Computed values

Calculations on Si on In's site next to a vacancy of In in zinc-blende InP (space group F-43m) (charge -1, spin 1/2, about C1 symmetry, nucleus: In with 4 P at 2.54 to 2.61 Å, 2.55 Å from the atom with the most spin) with r²SCAN on HSE06 geometries yield a spin-up minus spin-down electron count in the atom's Voronoi cell of 0.002 electrons.